Crystal	Symmetry	Method	Result
AgCu4Y	F-43m, No. 216	r²SCAN	second-order elastic constant C11 176 GPa; second-order elastic constant C12 89.6 GPa; second-order elastic constant C44 40.8 GPa
InO6RhSr3	R-3c, No. 167	r²SCAN + SOC	spin splitting ΔE_VB 0.00 meV; linear-in-k valence-band spin-splitting parameter 0.00 eV Å; spin-orbit-induced spin splitting in the conduction band 0.00 meV; coefficient α of the linear-in-k spin splitting in the conduction band 0.00 eV Å
Au3Ca2SnZn4	P-4m2, No. 115	r²SCAN	wavelength at the reflectance minimum 660 nm; reflectivity at the dip wavelength 65 %
CuF2O3W	P2_1/m, No. 11	r²SCAN	number of 3d electrons per copper atom in filled states 9.1; normalized first moment of the occupied Cu 3d projected density of states about the VBM -1.62 eV; number of 5d electrons per tungsten atom in filled states 3.0; normalized first moment of the occupied W 5d projected density of states about the VBM -4.58 eV; number of 2p electrons per oxygen atom in filled states 4.8; normalized first moment of the occupied O 2p projected density of states about the VBM -2.89 eV
Al2AuCu2PtSc2	P-4m2, No. 115	r²SCAN	EFG V_zz (Sc) -0.67 ×10²¹ V/m²; η of the EFG at Sc 0.84; size of the Sc NMR quadrupolar coupling C_Q 3.58 MHz; highest NQR transition frequency for Sc 0.710 MHz; EFG V_zz (Al) -0.33 ×10²¹ V/m²; η of the EFG at Al 0.64
MgZr2Pt9	P4/mmm	r²SCAN	EFG V_zz (Mg) 0.11 ×10²¹ V/m²; η of the EFG at Mg 0.00; size of the Mg NMR quadrupolar coupling C_Q 0.522 MHz; highest NQR transition frequency for Mg 0.157 MHz
C3MoSc3	Cmcm, No. 63	r²SCAN	(ρλ)_max (worst transport axis) 31.9 ×10⁻¹⁶ Ω m²
As3CZr5	P6_3/mcm, No. 193	r²SCAN	σ_abs/V for a small spherical nanoparticle in water at λ = 400–700 nm 14 μm²/μm³; σ_abs/V for a small spherical nanoparticle in water at λ = 700–1350 nm 4.5 μm²/μm³
AuHf2In	P4/mmm, No. 123	r²SCAN	atomic volume 20.2 Å³/atom
CuIrLaZn	R3m, No. 160	r²SCAN	interband imaginary permittivity ε″ at 0.5 eV 66; interband imaginary permittivity ε″ at 0.75 eV 47; interband imaginary permittivity ε″ at 1 eV 27; interband imaginary permittivity ε″ at 1.25 eV 23; interband imaginary permittivity ε″ at 1.5 eV 25; interband imaginary permittivity ε″ at 2 eV 21
Ba3Cl8Pb	I4/mmm, No. 139	r²SCAN+rVV10	EFG V_zz (Pb) 0.022 ×10²¹ V/m²; η of the EFG at Pb 0.00; EFG V_zz (Cl) 2.77 ×10²¹ V/m²; η of the EFG at Cl 0.06; size of the Cl NMR quadrupolar coupling C_Q 5.47 MHz; highest NQR transition frequency for Cl 2.74 MHz
C12H18BaN8O10	C2, No. 5	r²SCAN+rVV10	mean Bader effective charge Q_B of Ba 1.70 e; mean Bader effective charge Q_B of C 0.66 e; mean Bader effective charge Q_B of O -0.87 e; mean Bader effective charge Q_B of N -0.74 e; mean Bader effective charge Q_B of H 0.28 e